DFT results

(100) surface of LiF, reaction Li* + F* + SiCl4(g) → LiCl* + SiFCl3(g) at a top Li atom (originally bonded to 5 F), surface area of 1.18 nm² per cell / r2SCAN+rVV10 (remark: not checked against measurements) / reaction energy of the ligand uptake step: -0.25 eV
amorphous HfSiO4, reaction Hf-O + H2O → Hf-OH + H-O of one molecule with one Hf-O bond, at one 1.98 Å bond picked as typical, with the attacked Hf bonded to 6 O, and the leaving O to 1 Si and 1 Hf at an angle of 134° to the bond, at the transition state / r2SCAN+rVV10 (remark: a learned potential made the glass; other bonds change too; the attacked bond doesn't fully break) / Bader atomic charge Q of the attacked hafnium centre: 2.72 e / q_Bader(leaving O): -1.43 e / AIM charge on the oxygen atom from the reactant molecule: -1.30 e / Bader charge on the transferred H atom: 0.64 e
orthorhombic NiSi (Pnma), migration of the fluorine interstitial, path: the lowest for long-range travel along one line / RPBE (remark: a rival form or path lies close; not checked against measurements) / lowest principal component of the activation elastic dipole tensor, transition state minus the orientation average of the ground state (positive if the crystal expands): -11.1 eV / second-largest eigenvalue of the migration dipole tensor P_sad − ⟨P_gs⟩, ground state averaged over its orientations, positive sign for dilation: 0.7 eV / largest eigenvalue of ΔP_ij = P_ij(saddle) − ⟨P_ij(ground state)⟩ averaged over orientations (positive for lattice expansion): 3.8 eV
a-Y2Si2O7, reaction Y-O + H2O → Y-OH + H-O of one molecule with one Y-O bond, at one 2.39 Å bond picked for a low transition state, with the attacked Y bonded to 8 O, and the leaving O to 1 Si and 2 Y at angles of 92° and 112° to the bond, in the product / r2SCAN+rVV10 (remark: a learned potential made the glass; other bonds change too; the molecule falls apart with no barrier) / distance between the attacked Y and the leaving O: 3.22 angstrom / separation between the Y under attack and the incoming molecule's O: 2.28 angstrom / distance between the O of the molecule and the transferred H: 1.43 angstrom / distance between the leaving O and the transferred H: 1.04 angstrom
interstitial Cu in a-SiN:H with 20 at.% H, in charge state 0, mean value across supercells / DFT-r2SCAN (remark: the glass is a bond-switching model; the guest binds to a flaw of the glass in some cells) / Bader charge of copper (Cu) at the beginning of the diffusion hop: 0.44 e / net magnetic moment (spin) before the hop: 1 μ_B / shortest interatomic distance to Cu in the initial state of migration: 1.85 angstrom / network deformation energy of the glass in the initial configuration of the diffusion hop: 2.60 eV
amorphous InGaZnO_x (In/Ga/Zn molar ratio 2/1/3), O atom (bonded to 1 In and 3 Zn; 3.99 Å from the defect) at an O vacancy holding two H (charge +2; as one H on metal and a hydroxyl; the missing O was bonded to 1 In and 2 Zn; nearest metals Zn at 1.9 Å, In at 2.2 Å, Zn at 2.4 Å, In at 3.1 Å and Zn at 3.6 Å) / HSE06 on r2SCAN geometries (remark: such values missed their lab check; a learned potential made the glass; the sign means little, as η is near 1) / oxygen-17 quadrupolar coupling C_Q: -1.68 MHz
gas-phase reaction VCl4 → VCl3 + Cl / PBE0-D3(BJ) / bond-breaking enthalpy at 298 K: 293.9 kJ mol⁻¹ / reaction entropy at 298 K and 1 bar: 143 J/(mol K)
neutral W atom interacting with a neutral Pb atom in vacuum, lowest electronic state found, positive when Pb carries the partial positive charge / scalar-relativistic r2SCAN / dipole moment at a separation of 1.6 Å: 0.06 D / dipole moment at a separation of 1.8 Å: -1.29 D / dipole moment at a separation of 2 Å: -1.55 D / dipole moment at a separation of 2.2 Å: -1.69 D / dipole moment at a separation of 2.4 Å: -1.43 D / dipole moment at a separation of 2.6 Å: -1.37 D
bare RuAl(110) surface, surface Al atom (bonded to 6 Ru and 4 Al, and to Al of the adsorbate; 0.1 Å below the adsorbate-free surface's top heavy atom) beside intact adsorbed AlEt3, coverage = 1.00/nm2 / PBEsol ΔSCF on r2SCAN+rVV10 geometries (remark: its lab check passed, but had no case like this; its calibration, in a metal, may not carry over) / E_B(Al 2p3/2) (E_F = 0, calibrated to one experimental line): 71.83 eV
CCHCHCHC* decomposition to CHCHC* + CHC* on an Al-terminated γ-TiAl(110) slab / r2SCAN+rVV10//rev-vdW-DF2 (remark: the same calculation in rev-vdW-DF2 missed its lab check; a much lower path may exist; the slab's lower magnetic state isn't used) / activation energy from the adsorbed reactant: 1.50 eV
C5H5 adsorbate layer on RhAl(110) terminated by both Al and Rh, in-plane cell area 1.77 nm² / optB88-vdW//rev-vdW-DF2 (remark: not checked against measurements; a forced packing, past saturation) / average formation energy per adsorbate with respect to CH4 and H2 gases, 4.5 adsorbates/nm²: 5.66 eV
amorphous Ga-Zn mixed oxide with a molar Ga-to-Zn ratio of 1:2, Ga atom (neighbours O at 1.89, 1.96, 1.98 and 2.08 Å; H at 1.63 Å; nearest metal Ga at 2.96 Å; 1.63 Å from the defect) at an O vacancy holding one H (charge -1; as H on metal; the missing O was bonded to 1 Ga and 3 Zn; nearest metals Zn at 1.5 Å, Zn at 1.6 Å, Zn at 1.8 Å, Zn at 2.0 Å and Zn at 3.3 Å) / LAK on r2SCAN geometries (remark: such values missed their lab check; a learned potential made the glass; metals trap two of the electrons, and in HSE06 such forms are almost never as stable as charge +1) / C_Q (e²qQ/h) of ⁷¹Ga: -26.0 MHz / quadrupolar asymmetry parameter η_Q: 0.61
layered hexagonal (held flat) AlN with In on 16.7% of the cation sites, clamped to the wurtzite phase's (0001) plane at -1% biaxial strain, one quasi-random Al40In8N48 cell / DFT (LDA) (remark: not checked against measurements) / lattice parameter a: 3.122 angstrom / c: 4.696 angstrom
F–Si(100)(2×1) with one Si–F bond per dimer atom, Cl atom (in Cl2HSi; bonded to Si; one of 2 alike) of reacted SiHCl3 (split into Cl2FHSi (with F from the slab, with no bond to the surface) and Cl (on Si)), coverage = 0.85/nm2 / r2SCAN on r2SCAN+rVV10 geometries (remark: other products may be lower) / net Bader charge of the chlorine atom in the ground state: -0.73 e / Bader charge on core-ionised Cl, counting the hole's positive charge: 0.06 e / adsorbate Bader electron gain in the core-hole state (overstates charge transfer): 0.10
aqueous cleavage of the Si-C bond of Si(OH)3-CH2OH (a cluster model of a low-k film, as made or after a plasma) by OH⁻, associative pathway, 3 additional explicit waters, etchant concentration 1 mol/L / ωB97M-V/C-PCM//B3LYP-D4 (remark: this method missed its lab check) / Δ‡G at 25 °C (greatest increase from the reactants or any preceding local minimum): 105.7 kJ mol⁻¹ / log10(k_Eyring/s⁻¹) per bond at 25 °C with 1 mol/L etchant: -5.7
GaAs(110), with one OH on each top Ga and one H on each top As, reaction O-H* + SiMe3(NMe2) → O-SiMe3* + HNMe2 (first ligand exchange), 1.35 nm² cell / RPBE//r2SCAN+rVV10 (remark: r2SCAN+rVV10 missed its lab check on barriers) / activation energy from the adsorbed state: 1.04 eV / apparent barrier referenced to separated reactants: 1.26 eV / reverse reaction barrier relative to the adsorbed product state: 1.58 eV / maximum uphill energy along the full pathway through desorption, from any state to any later one: 1.26 eV